crystal, space group, system, functional, remark, result, experimental value
K2AgCrF6, Fm-3m, -, r2SCAN+U, the magnetic order is undecided, "maximum local magnetic moment 2.41 μ_B; spontaneous magnetization 0.00 T; lowest energy among non-FM spin configurations, referenced to FM 0.0 meV per magnetic atom", -
TlCr₂F₇, #12, -, HSE06 hybrid DFT, -, calculated electronic band gap 3.91 eV, -
RbLiMn2P2, P4/nmm, -, r2SCAN+rVV10, -, formation energy from the elements -0.69 eV/atom, -
KLiS, #129, -, r2SCANh, -, magnetic moment per atom 0.00 Bohr magnetons per atom, -
NiAs-type NiTe, #194, -, r2SCAN meta-GGA, -, formation energy from the elements -0.15 eV/atom, "formation enthalpy -8.52 kcal/mol (NiAs type, 298 K)"
NaPt7Zn4, I4/mmm, -, r2SCAN meta-GGA, -, modulus of rigidity (G) 65 GPa; Young's modulus 175 GPa, -
BaRh₃In₂, #191, spin polarization neglected, r2SCAN meta-GGA, -, volume 21.0 A^3/atom, -
cubic quadruple perovskite CaMn₇O₁₂, -, -, r2SCAN meta-GGA, -, "maximum local magnetic moment 3.37 μ_B; spontaneous magnetization 1.58 T; magnitude of the spin polarisation of the Fermi-level density of states 100 %; lowest energy among non-FM spin configurations, referenced to FM 11 meV per magnetic atom", -